surface reaction CH<sub>2</sub>CH<sub>2</sub>I(ads) + O(ads) → CH<sub>2</sub>ICH(ads) + OH(ads) on W(110) by harmonic transition-state theory on r2SCAN+rVV10//rev-vdW-DF2 (remark: the same calculation in rev-vdW-DF2 missed its lab check on barriers; the path's real top is probably higher; only an estimate, as no saddle converged) => log10 of the forward rate constant in s⁻¹ at 200 °C, per site at unit coverages 1.1, log10 of the forward rate constant in s⁻¹ at 300 °C, per site at unit coverages 3.3, log10 of the forward rate constant in s⁻¹ at 400 °C, per site at unit coverages 4.9